hexagonal H2CdO2, Ag_Cd, at a (0001) biaxial strain of +1% (ordered structure's axes), site fraction 1/6 by PBE0@PBE => calculated gap between filled and empty levels 2.660 eV, net spin moment of the cell 1 μB, largest spin moment on one atom 0.447 μB
trigonal In3GaSe4 (P3m1, no. 156), v_In[0] (site 3 of 3), calculated in a cell of 32 atoms by PBE+D3(BJ) (remark: doubtful: the moment doesn't fit the electron count, so bands are partly filled on this k-mesh) => calculated gap between filled and empty levels 0.000 eV